- K2Ga2O7B2 [P321]: DFT (r2SCAN) average Bader volume per K atom 19.8 Å^3, average Bader volume per Ga atom 8.7 Å^3, average Bader volume per B atom 1.8 Å^3, average Bader volume per O atom 17.6 Å^3
- ordered MgW0.5Mo0.5O3 [P21/c]: r2SCAN+U magnetic ordering (Curie) temperature 89 K, T_MF 130 K, paramagnetic Curie temperature θ_p 81 K, magnon bandwidth 89 meV, spin-wave stiffness 70 meV Å², exchange constant A 1.0 pJ/m